First-principles data

formula; symmetry; case; functional; result
K2Ba7(O2)8; #2; temperature: 300; Boltzmann equation in PET-MAD, on a structure that the potential relaxed and DFT didn't; average phonon linewidth-to-frequency ratio at 300 K from the Boltzmann transport equation with a machine-learned interatomic potential 16.87 %
BaGe2PN5; #19; gap: HSE06; the Bethe-Salpeter equation (on r2SCAN's bands); "S1 exciton binding energy (BSE) 0.209 eV; energy of the first non-dark singlet exciton relative to the lowest singlet 209 meV"